Simulation summary

With DFT (PBE), we obtain for the (110) Ti<sub>2</sub>CuAl surface in Pmmm, #47 (t<sub>film</sub> = 4.7 Å) a WF of 4.51 eV. Calculations on a film with its surfaces parallel to the (001) planes of RhCo<sub>2</sub> (roughly 12 Å in thickness, a {110} face of the cubic parent, outermost cobalt substituted with ruthenium) with DFT (PBEsol) yield a WF of 4.73 eV. Calculations on the (010) TiSi surface in Cmmm, #65 (t<sub>film</sub> = 10.5 Å) with revPBE yield a WF of 3.52 eV. Calculations on the (100) Li<sub>2</sub>Ag<sub>5</sub> surface in C2/m, #12 (t<sub>film</sub> = 14.6 Å) with DFT (PBE) yield a WF of 3.91 eV. Calculations on the (010) MoMn surface in Cmmm, #65 (t<sub>film</sub> = 16.9 Å) with WC (remark: doubtful) yield a WF of 4.29 eV. With DFT (PBE), we obtain for the (010) AuCuSn<sub>8</sub> surface in C222, #21 (t<sub>film</sub> = 5.9 Å) a WF of 3.71 eV. Calculations on the (111) face of awaruite (FeNi<sub>3</sub>) (t<sub>film</sub> = 6.0 Å) with DFT (PBE) yield a WF of 4.77 eV. Calculations on the (0001) C40 WSi<sub>2</sub> surface (t<sub>film</sub> = 11.1 Å) with rVV10 yield a WF of 4.52 eV. When WSi2 (I4/mmm) is measured, the work function is 4.7 eV (300 K). With DFT (PBE), we obtain for the (001) Ni<sub>3</sub>Al<sub>4</sub> surface in C2/m, #12 (t<sub>film</sub> = 9.1 Å) a WF of 4.44 eV. With DFT (PBEsol), we obtain for the (110) RuCuAl<sub>2</sub> surface in Cmme, #67 (t<sub>film</sub> = 6.4 Å) a WF of 4.74 eV. With rSCAN, we obtain for the (110) surface of B2 TiZn in Pm-3m (8.8 Å film) a WF of 4.80 eV. With DFT (LDA), we obtain for the (001) surface of KMnS2 in C2/c (9.7 Å film) a WF of 4.71 eV. With PBE+D3(BJ), we obtain for the (100) CuSn<sub>4</sub>AuBi<sub>4</sub> surface in C2, #5 (t<sub>film</sub> = 9.9 Å) a WF of 3.82 eV. Calculations on the (10-10) Ti<sub>2</sub>CN surface in R-3m, #166 (t<sub>film</sub> = 4.3 Å) with DFT (r2SCAN) yield a WF of 4.01 eV. Calculations on the (100) IrCo<sub>2</sub>Ni surface in P2<sub>1</sub>/m, #11 (t<sub>film</sub> = 5.1 Å) with DFT (PBE) yield a WF of 4.76 eV. With DFT (PBE), we obtain for the (100) Hf<sub>3</sub>Zr<sub>2</sub>N<sub>5</sub> surface in C2/m, #12 (t<sub>film</sub> = 18.6 Å) a WF of 3.98 eV. With BLYP, we obtain for the (101) tetragonal Fe<sub>2</sub>B surface (t<sub>film</sub> = 8.0 Å) a WF of 4.03 eV. In the lab, Fe2B (I4/mcm) shows a work function of 3.3 eV. Calculations on the (11-20) AuPdSn<sub>2</sub> surface in P-3m1, #164 (t<sub>film</sub> = 4.2 Å) with DFT (PBE) yield a WF of 4.28 eV. With DFT (r2SCAN), we obtain for the (010) Zr<sub>2</sub>SiGe surface in P2<sub>1</sub>/m, #11 (t<sub>film</sub> = 5.8 Å) a WF of 3.75 eV. With DFT (PBEsol), we obtain for the (11-20) surface of AlB2-type YB2 in P6/mmm (8.2 Å film) a WF of 3.07 eV. Calculations on the (100) Nb<sub>2</sub>As<sub>3</sub>P surface in C2/m, #12 (t<sub>film</sub> = 13.8 Å) with DFT (PBE) yield a WF of 4.91 eV. With DFT (PBEsol), we obtain for the (11-20) Si<sub>2</sub>CGe surface in R3m, #160 (t<sub>film</sub> = 6.9 Å) a WF of 4.53 eV. Calculations on the (001) PtNi<sub>3</sub> surface in C2/c, #15 (t<sub>film</sub> = 7.3 Å) with RPBE yield a WF of 4.91 eV. Calculations on the (010) surface of PtPd3Ni2Si3 in Amm2 (21.2 Å film) with DFT (PBEsol) yield a WF of 4.79 eV. Calculations on the (11-20) CoPd surface in R-3m, #166 (t<sub>film</sub> = 9.2 Å) with DFT (PBEsol) yield a WF of 4.52 eV. With DFT (PBE), we obtain for the (11-20) LiGeSi surface in R3m, #160 (t<sub>film</sub> = 5.8 Å) a WF of 4.00 eV. Calculations on the (100) surface of TiCoSi in Pnma (12.2 Å film) with DFT (PBE) yield a WF of 4.80 eV. Calculations on the (100) surface of Ti3MoN2 in Imm2 (8.2 Å film) with DFT (LDA) yield a WF of 3.86 eV. With DFT (PBEsol), we obtain for the (10-10) AuCdSn<sub>2</sub> surface in P-3m1, #164 (t<sub>film</sub> = 15.6 Å) a WF of 4.19 eV. Calculations on the (101) Na<sub>2</sub>Au surface in I4/mcm, #140 (t<sub>film</sub> = 4.3 Å) with DFT (LDA) yield a WF of 3.06 eV. Calculations on a film with its surfaces parallel to the (0001) planes of LaAu<sub>3</sub> (thickness t ≈ 7 Å) with DFT (r2SCAN) yield a WF of 3.63 eV. Calculations on the (100) TiCd surface in P4/nmm, #129 (t<sub>film</sub> = 8.6 Å) with DFT (r2SCAN) yield a WF of 3.87 eV.